Simulation summary

HSE06 on r2SCAN+rVV10 geometries run on rs-Al₀.₇₅Sc₀.₂₅N with 8.33 cation% Ca and 8.33 cation% Zr, fully relaxed, single Al₂₈Sc₁₂Zr₄Ca₄N₄₈ SQS (remark: not checked against measurements) finished: valence band edge relative to the wurtzite VBM, with levels aligned at the anions = 0.71 eV, ΔE_c relative to wurtzite (anion-aligned) = -0.75 eV
rev-vdW-DF2//r2SCAN+rVV10 run on clean InAs(111)B-(2×2) surface, reaction Ga(CH3)3(g) → Ga(CH3)2* + CH3* (dissociative adsorption) at two atoms of one trimer (bare As and bare As), slab model with a 1.92 nm² lateral cell (remark: not checked against measurements; other bonds change too) finished: reaction energy relative to the separated reactants = 0.33 eV
r2SCAN+rVV10 run on amorphous HfSiO4, reaction Si-O + NH3 → Si-NH2 + H-O of one molecule with one Si-O bond, at one 1.6 Å bond picked for a low transition state, with the attacked Si bonded to 4 O, and the leaving O to 2 Si at an angle of 130° to the bond, at the transition state (remark: a learned potential made the glass; the attacked bond doesn't fully break) finished: net charge on the attacked Si by Bader partitioning = 3.23 e, net Bader charge on the departing O = -1.54 e, QTAIM charge of the molecule's N atom = -1.59 e, Bader charge on the transferred H atom = 0.60 e
r2SCAN+rVV10 run on Hf₀.₅Zr₀.₅O₂ in the tetragonal P42/nmc structure with Ho replacing 18.8% of the cations, charge-balanced by vacancies on 4.69% of the O sites, fully relaxed, single Hf₁₃Zr₁₃Ho₆O₆₁ SQS (remark: the tetragonal cell is distorted, and is tetragonal only on average; nearer to cubic than to tetragonal) finished: effective coordination number around Ho = 7.3, mean bond length around Ho = 2.323 angstrom, effective coordination number around Hf = 6.8, mean bond length around Hf = 2.136 angstrom, effective coordination number around Zr = 6.8, mean bond length around Zr = 2.156 angstrom
rev-vdW-DF2 run on SnSe₂/CuBiP₂Se₆ heterostructure (monolayer on polar monolayer), (√3×√3)R30° on (1×1), polar layer strained to fit, with SnSe₂ on its Cu-free face and its dipole pointing away from that face (remark: not checked against measurements) finished: valence band maximum with respect to the top-surface vacuum level = -6.141 eV, E_C − E_vac,top = -5.386 eV
optB88-vdW//rev-vdW-DF2 run on SiCl3N(C(CH3)(NCH3))(CH3) adsorbed on Co/Si-terminated CoSi2(110) (remark: the same calculation in rev-vdW-DF2 missed its lab check on binding energies; a lower, chelated state may have been missed) finished: ΔG_ads (harmonic approximation, 200 °C, 10 Pa) = 0.65 eV, ΔG_ads (harmonic approximation, 300 °C, 10 Pa) = 0.95 eV, ΔG_ads (harmonic approximation, 400 °C, 10 Pa) = 1.26 eV
r2SCAN+rVV10 run on polar orthorhombic Hf₀.₇₅Zr₀.₂₅O₂ (space group 29) with cation-site Sc at 12.5% and compensating O vacancies on 3.12% of the O sublattice, fully relaxed, single Hf₂₁Zr₇Sc₄O₆₂ SQS finished: V/N_cation = 33.27 Å^3, avg. polar displacement of anions vs. ideal fluorite lattice sites = 0.221 angstrom
r²SCAN run on Cu at the Σ3 (112)[1-10] symmetric tilt grain boundary in fcc Al, substituting for Al, 2.56 solute atoms per nm² (remark: the solute changed the boundary's structure) finished: smallest distance between an copper atom and any aluminum atom = 2.60 angstrom, extra boundary-normal displacement of the grains compared with the clean boundary (positive = expansion) = -0.42 angstrom
r2SCAN+rVV10 run on N impurity replacing O at the 180° DW on (010) in the polar o-phase (Pca2_1) of Hf₀.₅Zr₀.₅O₂, with the tetragonal pattern kept and the polar layers in register, cations ordered in planes that alternate along c, at -1% biaxial strain across the polar axis, charge -1, defect at (0.25, 0.75, 0.25) of the non-polar parent's cell, 3-fold O site, one defect per 53 Å² of wall (remark: not checked against measurements; the wall slides freely from some places; the wall is held partway through a step, so it depends on the defects' spacing; uncorrected for its images' field, which can attract the wall) finished: domain-wall binding energy of the defect (positive = bound) = 0.343 eV
HSE06-D3(BJ)//r2SCAN+rVV10 run on (101̄0) surface of AlN with one OH bonded to each outermost aluminum atom and one H to each outermost nitrogen atom, etch step *Al + *NH + HCl(g) + H2O(g) → *Al-Cl + *NH-H + H2O(g) (HCl splitting its H-Cl bond over Al and NH, with H2O as the proton's relay), simulation box with 0.93 nm² in-plane area (remark: not checked against measurements; a higher saddle may lie on the way; a lower path may exist; the saddle covers only a later part of the step; the saddle covers only part of the step; the surface is metastable, as it has a lower form) finished: backward barrier from the surface-bound products = 0.21 eV
LAK on r2SCAN geometries run on amorphous Ga-Zn-O with Ga:Zn = 1:1, O atom (bonded to 1 Ga and 2 Zn; 3.35 Å from the defect) at interstitial H (charge -1; as H on metal; nearest metals Zn at 1.6 Å, Zn at 2.0 Å, Zn at 3.2 Å, Ga at 3.2 Å and Zn at 3.5 Å) (remark: such values missed their lab check; a learned potential made the glass; usually not the lowest form at this charge; the sign means little, as η is near 1) finished: ¹⁷O NMR quadrupolar coupling parameter C_Q = -2.70 MHz
G0W0@ωB97X-D3(BJ)//ωB97X-D3(BJ) run on gaseous SiHF2Br, name: bromodifluorosilane finished: binding energy of occupied level 7 counted down from the HOMO, degenerate levels counted once = 17.4 eV, binding energy of occupied level 8 counted down from the HOMO, degenerate levels counted once = 18.2 eV
rev-vdW-DF2 run on clean low-quartz SiO₂(0001) terminated by siloxane bridges, band of the symmetric Si-C stretch of CH3 bonded to Si (mixed with the motion of the slab's own bonds; one mode per cell) at the reacting site after the step SiMe3(NMe2) → SiMe3* + NMe2*, computational cell 1.4 nm² in area (remark: the product may have lower forms) finished: average interatomic distance in the bonds that stretch = 1.871 angstrom
DD-PBE0 on HSE06 geometries run on sapphire (aluminum(III) oxide), Niᵢ defect, charge -1, spin 1/2, about C1 symmetry, nucleus: Al with 5 O at 1.79 to 2.15 Å and 1 Ni at 2.18 Å, 2.18 Å from the atom with the most spin (remark: this charge is never the stable one) finished: aluminum-27 nuclear quadrupole coupling eQV_zz/h = -10.2 MHz, local spin population from Voronoi analysis = 0.028 electrons
PBEsol on r2SCAN geometries run on IrAl (Pm3̄m, No. 221), Hf diffusion via vacancies, begun from Hf on an Ir site and an Ir vacancy, lowest pair configuration with Hf relocated to an Al site (remark: the same calculation in r2SCAN missed its lab check; may not be converged with the cell's size; an upper bound) finished: diffusion activation energy at constant vacancy concentration = 3.85 eV
HSE06 (relaxed in HSE06) + transition-state theory with r2SCAN prefactors run on interstitial H in amorphous In-Mg oxide (In:Mg = 5:1) (remark: a learned potential made the glass; the activation energy is too high, to judge by measurements on In-Ga-Zn oxides) finished: sample-to-sample spread (σ) of the diffusion activation energy E_a, q = +1, over 100–400 °C = 0.28 eV